Q: What does r2SCAN meta-GGA give for a (001)-oriented WAl surface (Fd-3m) (slab thickness = 10.9 Å)?
A: The E_surf is 2.73 J/m².

Q: What does HSE06 hybrid DFT give for a neutral Bi-site vacancy in ScPb₂BiO₆ (P2₁/c) (40 atoms/cell)?
A: The calculated largest gap near EF is 0.510 eV and the calculated energy separation between the highest filled and lowest empty states is 0.000 eV.

Task: estimate the DFT (PBEsol) result for a Pb dopant on an Al site in AgAlGeO₄ (I-4) (1/5 substitution).
Answer: substitution energy 6.13 eV

Q: What does DFT-LDA give for an I dopant on a Se site (site 2 of 4) in In₅Ga₃Se₄S₄ (P1) (1/8 substitution) (remark: doubtful: it includes the strain energy of another functional's geometry)?
A: The substitution energy is 0.89 eV.

Q: What does vdW-DF2 give for a Cu dopant on an Ag site in La₅Ag₂Sb (I4/mcm) (1/8 substitution)?
A: The N(E) within ~0.4 eV of EF is 1.355 states/eV per atom.

Task: estimate the SevenNet-l3i5 (machine-learned potential) result for Co₂MgAl (I4/mmm).
Answer: bulk modulus 148 GPa

Task: estimate the rVV10 result for a neutral Cr antisite on the P site (9-fold site) in UCr₆P₄ (P-6m2) (33 atoms/cell).
Answer: N(E) within ~0.4 eV of EF 1.158 states/eV per atom

Q: What does MACE-MPA-0 (machine-learned potential) give for a (100)-oriented Cr₃Rh₇ surface (C2/m) (slab thickness = 13.2 Å) (remark: not the ground state)?
A: The E_surf is 2.34 J/m².